First-principles data

Within DFT (r2SCAN), LaRhZn (Pnma) is found to have an elastic modulus c11 of 104 GPa, an elastic modulus c12 of 80.3 GPa, an elastic modulus c13 of 66.0 GPa, an elastic modulus c22 of 126 GPa, an elastic modulus c23 of 73.8 GPa and an elastic modulus c33 of 123 GPa. Within r2SCAN+U, triclinic SrBi4Fe5O15 (No. 1) is found to have an avg. Bader vol. (Sr) of 16.2 Å³, an avg. Bader vol. (Bi) of 19.1 Å³, an avg. Bader vol. (Fe) of 8.2 Å³ and an avg. Bader vol. (O) of 13.2 Å³.